revTPSS predicts that NiAg2CuIn2 (No. 156) has a density of electronic states g(E) within roughly 0.2 eV on either side of the Fermi level of 0.327 states/eV per atom. PET-OMat-S (machine-learned potential) predicts that Zr2ScRh3 (No. 71) has a ΔE_f of -0.85 eV atom⁻¹. B1WC predicts that ZrSiSe4 (I41/amd) has a computed lowest direct band-gap energy E_dir of 1.923 eV. HSE06 hybrid DFT predicts that Pb3Hg2Te5 (No. 166) has a computed bandgap energy of 0.00 eV. PET-OMAD-S (machine-learned potential) predicts that ZrCd2 (No. 141) (-2.25% biaxial strain in the (001) plane) has an average volume per atom of 20.3 Å³ per atom. v2-sregTM predicts that Fe2PdPtTe8 (No. 12) (+2% biaxial strain in the (001) plane, other dimensions held) has a density of electronic states g(E) within roughly 0.4 eV on either side of the Fermi level of 0.530 states/eV per atom, a DOS spin polarization near E_F of -27.89 % and a maximum site-projected spin moment of 1.209 Bohr magnetons. HSE06 hybrid DFT gives Y3CoTe (No. 11) (+1.5% shear strain between [010] and [100]) (remark: doubtful: the cells may differ in a second way, such as a distortion that only some of them made, so their differences needn't come from the stated change) a density of electronic states g(E) within roughly 0.2 eV on either side of the Fermi level of 0.385 states/eV per atom, a strain energy of -1.862 meV atom⁻¹ and a shear stress σ_s of 0.050 GPa. DFT (PBEsol) predicts that MgSc2Fe (No. 123) (+1% biaxial strain in the (001) plane) (remark: doubtful) has an avg. Fermi velocity v_F of 3.190 10⁵ m/s.